Calculated properties

Formula; Symmetry; Method; Root-mean-square displacement of Ag along one axis at 298 K by r2SCAN with dispersion forces [Å]
Ag4CuI5; C2/m; r2SCAN+rVV10, harmonic; 0.198
TlAgI2; I4/mcm; r2SCAN+rVV10, harmonic; 0.211